Computed values

CuAl2PSe2 [I-4m2]
functional: PBEsol
elastic stiffness constant C13: 62.87 GPa
elastic stiffness constant C33: 104.9 GPa
elastic stiffness constant C44: 42.61 GPa
Poisson's ratio (Hill): 0.315
speed of sound (longitudinal, polycrystalline): 5.498 km s⁻¹
aggregate shear-wave velocity VS: 2.860 km s⁻¹

ordered Hf0.5Zr0.5Zn [Fm-3m]
functional: PBEsol
average volume per atom: 17.6 Å^3/atom

HfSeH2 [R-3m]
functional: rev-vdW-DF2
effective mass of electrons: 0.45 m_0

In2SnPb intermetallic [I-4m2], -1% strain applied along the [010] axis
functional: r2SCAN
frequency of the lowest Γ-point optical mode (negative values denote imaginary frequencies): 44.75 cm^-1

Te4Sb3AsBr4 [Cm], in the unit cell of Te4Sb3AsI4
functional: HSE06+D3(BJ)
remark: without LO-TO splitting
highest optical phonon frequency at Γ: 214 cm^-1

AuTaO3 [R-3c], on the lattice of AgTaO3
functional: DD-RSH-CAM
calculated Eg^dir: 3.109 eV

AuZrAsO5 [C2/c]
functional: PBEsol
effective mass of electrons: 0.73 m_0

CaTiNi2 intermetallic [P4/mmm]
functional: PBEsol
density of states N(E) averaged over approximately EF ± 0.2 eV: 0.705 states/eV per atom
mean magnitude of the group velocity on the Fermi surface: 3.225 10⁵ m/s
Hill shear modulus: 40.57 GPa
Young's modulus E in the Hill approximation: 106.2 GPa
elastic stiffness constant C11: 142.9 GPa
elastic stiffness constant C12: 77.84 GPa

AlB4N5 [Imm2], +2% biaxial strain in the (001) plane
functional: PBEsol
average volume per atom: 6.9 Å^3/atom

RuAl7 intermetallic [Cmmm]
functional: PET-MAD-S 1.6 (machine-learned potential)
frequency of the lowest Γ-point optical mode (negative values denote imaginary frequencies): 114.5 cm^-1

Ac2NOCl [P3m1]
functional: HSE12
calculated VBM–CBM gap: 3.06 eV

Mg3BN3 [P4/mmm], -1% biaxial strain in the (001) plane
functional: PBEsol
calculated VBM–CBM gap: 0.28 eV